Computed values

Q: What does r²SCAN give for an O atom (bonded to 2 In, 1 Ga and 1 Zn; to 2 In and 1 Ga without the defect; 3.89 Å from the defect) at interstitial H (charge -1; as a hydroxyl; nearest metals Ga at 2.3 Å, Zn at 2.4 Å, Zn at 2.7 Å, In at 2.8 Å and Ga at 2.8 Å) in a-InGaZnO (In:Ga:Zn = 1:3:2) (remark: such values missed their lab check; a learned potential made the glass; metals trap two of the electrons, and in HSE06 such forms are almost never as stable as charge +1; includes a lasting rearrangement of the glass)?
A: The ¹⁷O QCC (C_Q) is 4.46 MHz and the η (EFG) is 0.55.

Task: estimate the HSE06 on r2SCAN geometries result for an O atom (neighbours Ga at 1.97 Å (which has 4 O), Ga at 2.10 Å (5 O), In at 2.12 Å (6 O), In at 2.23 Å (7 O); 1.89 Å from the defect) at an O vacancy (charge +2; the missing O was bonded to 2 In and 1 Ga; nearest metals Ga at 2.0 Å, In at 2.3 Å, In at 2.5 Å, Ga at 2.7 Å and In at 3.0 Å) in amorphous indium gallium oxide with an atomic In:Ga ratio of 2:1 (remark: such values missed their lab check; a learned potential made the glass).
Answer: ¹⁷O QCC (C_Q) 1.74 MHz and η (EFG) 0.70

Q: What does HSE06 on r2SCAN geometries give for an O atom (bonded to 1 In and 2 Zn; 3.39 Å from the defect) at an O vacancy (charge 0; the missing O was bonded to 1 In and 2 Zn; nearest metals Zn at 1.6 Å, Zn at 1.6 Å, In at 2.1 Å, Zn at 2.8 Å and In at 3.0 Å) in amorphous In-Ga-Zn oxide (In:Ga:Zn = 1:1:2) (remark: such values missed their lab check; a learned potential made the glass)?
A: The ¹⁷O QCC (C_Q) is 5.12 MHz.

Task: estimate the HSE06 on r2SCAN geometries result for an O atom (bonded to 1 Ga and 3 Zn; 2.96 Å from the defect) at an O vacancy holding one H (charge +1; as H on metal; the missing O was bonded to 1 Ga and 2 Zn; nearest metals Ga at 1.7 Å, Zn at 2.0 Å, Zn at 2.1 Å, Ga at 3.0 Å and Zn at 3.4 Å) in amorphous gallium zinc oxide with an atomic Ga:Zn ratio of 1:2 (remark: such values missed their lab check; a learned potential made the glass).
Answer: ¹⁷O QCC (C_Q) -1.57 MHz

Task: estimate the r2SCAN with semicore states result for an O atom (bonded to 1 In, 1 Ga and 1 Zn at 1.83 to 2.15 Å) (the higher in coupling of 2 such) in amorphous InGaZnO4 (cooled at 3 K/ps) (defect-free, quenched sample 6) (remark: such values missed their lab check; a learned potential made the glass).
Answer: ¹⁷O QCC (C_Q) 5.41 MHz

Task: estimate the HSE06 on r2SCAN geometries result for an O atom (bonded to 3 Ga; 3.85 Å from the defect) at interstitial H (charge -1; as a hydroxyl; nearest metals Ga at 2.3 Å, Ga at 2.7 Å, Ga at 2.7 Å, Ga at 2.7 Å and In at 2.8 Å) in amorphous In-Ga oxide (In:Ga = 1:5) (remark: such values missed their lab check; a learned potential made the glass; metals trap two of the electrons, and in HSE06 such forms are almost never as stable as charge +1; includes a lasting rearrangement of the glass).
Answer: ¹⁷O QCC (C_Q) 4.60 MHz

Q: What does r²SCAN give for an O atom (bonded to 3 Ga; 2.52 Å from the defect) at interstitial H (charge -1; as H on metal; nearest metals Ga at 1.7 Å, Ga at 1.8 Å, Ga at 2.8 Å, Ga at 3.0 Å and Ga at 3.6 Å) in amorphous Ga-Zn oxide (Ga:Zn = 5:1) (remark: such values missed their lab check; a learned potential made the glass; usually not the lowest form at this charge; includes a lasting rearrangement of the glass)?
A: The ¹⁷O QCC (C_Q) is 5.25 MHz and the η (EFG) is 0.28.

Q: What does LAK on r2SCAN geometries give for an O atom (bonded to 3 In and 1 Ga at 1.93 to 2.29 Å) in amorphous indium gallium oxide with an atomic In:Ga ratio of 1:2 (sample 3, generated by quenching, no defect introduced) (remark: such values missed their lab check; a learned potential made the glass)?
A: The ¹⁷O QCC (C_Q) is 2.22 MHz.

Q: What does LAK on r2SCAN geometries give for an O atom (bonded to 2 Ga and 1 Zn; 3.35 Å from the defect) at an O vacancy (charge 0; the missing O was bonded to 2 In, 1 Ga and 1 Zn; nearest metals In at 1.7 Å, Zn at 1.9 Å, Ga at 2.1 Å, In at 2.7 Å and Zn at 3.7 Å) in a-InGaZnO (In:Ga:Zn = 2:1:3) (remark: such values missed their lab check; a learned potential made the glass)?
A: The ¹⁷O QCC (C_Q) is 5.47 MHz.

Task: estimate the HSE06 on r2SCAN geometries result for an O atom (bonded to 1 In and 3 Ga; to 1 In and 2 Ga without the defect; 3.20 Å from the defect) at an O vacancy holding one H (charge +1; as H on metal; the missing O was bonded to 2 Ga; nearest metals Ga at 1.8 Å, Ga at 2.4 Å, Zn at 2.7 Å, Ga at 2.9 Å and Zn at 3.0 Å) in amorphous In-Ga-Zn oxide (In:Ga:Zn = 1:4:1) (remark: such values missed their lab check; a learned potential made the glass).
Answer: ¹⁷O QCC (C_Q) -2.68 MHz

Q: What does HSE06 on r2SCAN geometries give for an O atom (bonded to 3 In; 3.08 Å from the defect) at an O vacancy (charge 0; the missing O was bonded to 2 In and 2 Zn; nearest metals In at 1.6 Å, Zn at 1.9 Å, In at 2.2 Å, Zn at 2.7 Å and In at 3.8 Å) in amorphous indium zinc oxide with an atomic In:Zn ratio of 5:1 (remark: such values missed their lab check; a learned potential made the glass; it may ionize in a larger cell)?
A: The ¹⁷O QCC (C_Q) is 5.08 MHz.

Task: estimate the LAK on r2SCAN geometries result for an O atom (bonded to 3 Ga; to 2 Ga and 1 Zn without the defect; 3.57 Å from the defect) at an O vacancy holding one H (charge +1; as H on metal; the missing O was bonded to 2 Ga and 1 Zn; nearest metals Ga at 1.7 Å, Zn at 3.0 Å, Ga at 3.0 Å, Ga at 3.2 Å and Ga at 3.5 Å) in amorphous gallium zinc oxide with an atomic Ga:Zn ratio of 2:1 (remark: such values missed their lab check; a learned potential made the glass; includes a lasting rearrangement of the glass).
Answer: ¹⁷O QCC (C_Q) 4.93 MHz

Task: estimate the LAK on r2SCAN geometries result for an O atom (bonded to 3 Zn; 3.64 Å from the defect) at an O vacancy holding one H (charge +1; as H on metal; the missing O was bonded to 1 Ga and 3 Zn; nearest metals Ga at 1.8 Å, Zn at 2.0 Å, Zn at 2.3 Å, Zn at 2.8 Å and Ga at 3.4 Å) in amorphous In-Ga-Zn oxide (In:Ga:Zn = 1:3:6) (remark: such values missed their lab check; a learned potential made the glass).
Answer: ¹⁷O QCC (C_Q) 2.85 MHz

Task: estimate the LAK on r2SCAN geometries result for an O atom (bonded to 1 In and 2 Ga at 1.81 to 2.27 Å) in a-InGaZnO (In:Ga:Zn = 3:2:1) (sample 6, generated by quenching, no defect introduced) (remark: such values missed their lab check; a learned potential made the glass).
Answer: ¹⁷O QCC (C_Q) 4.29 MHz

Q: What does HSE06 on r2SCAN geometries give for an O atom (bonded to 2 In and 1 Ga; 2.77 Å from the defect) at an O vacancy holding two H (charge +2; as one H on metal and a hydroxyl; the missing O was bonded to 2 In and 1 Ga; nearest metals Ga at 1.8 Å, In at 2.0 Å, In at 2.3 Å, In at 3.2 Å and In at 3.5 Å) in amorphous In-Ga-Zn oxide (In:Ga:Zn = 10:1:1) (remark: such values missed their lab check; a learned potential made the glass)?
A: The ¹⁷O QCC (C_Q) is 5.17 MHz.

Task: estimate the LAK on r2SCAN geometries result for an O atom (of a hydroxyl; neighbours In at 2.19 Å (which has 5 O), In at 2.28 Å (6 O), In at 2.32 Å (5 O); H at 0.978 Å; 0.98 Å from the defect) at interstitial H (charge -1; as a hydroxyl; nearest metals In at 2.4 Å, In at 2.7 Å, In at 2.7 Å, In at 3.3 Å and In at 3.4 Å) in amorphous indium zinc oxide with an atomic In:Zn ratio of 2:1 (remark: such values missed their lab check; a learned potential made the glass; it may ionize in a larger cell; metals trap two of the electrons, and in HSE06 such forms are almost never as stable as charge +1).
Answer: ¹⁷O QCC (C_Q) -5.94 MHz and η (EFG) 0.46